amorphous GaZnO_x (Ga/Zn = 1/5), O atom (bonded to 2 Ga and 1 Zn at 1.84 to 2.08 Å), quenched structure 4, no defects
functional: HSE06 on r²SCAN geometries
remark: such values missed their lab check; a learned potential made the glass
C_Q(¹⁷O): -3.69 MHz